First-principles data

TaBO4 (I41/amd), electrons by HSE06+SOC -> Seebeck coefficient (1e+18 cm⁻³ doping, 300 K) -802 uV/K, Seebeck coefficient (1e+19 cm⁻³ doping, 300 K) -603 uV/K, Seebeck coefficient (1e+20 cm⁻³ doping, 300 K) -405 uV/K, Seebeck coefficient (1e+21 cm⁻³ doping, 300 K) -207 uV/K
CoLi6Cl8 Suzuki phase by r²SCAN+U -> maximum phonon wavenumber 403 1/cm, centroid of the phonon DOS 190 1/cm, equivalent Debye temperature for the first phonon frequency moment 365 K, widest gap in the phonon density of states 0 1/cm, zero-point energy (ZPE) 35.4 meV atom⁻¹, specific heat c_v at 298 K 0.902 J/g·K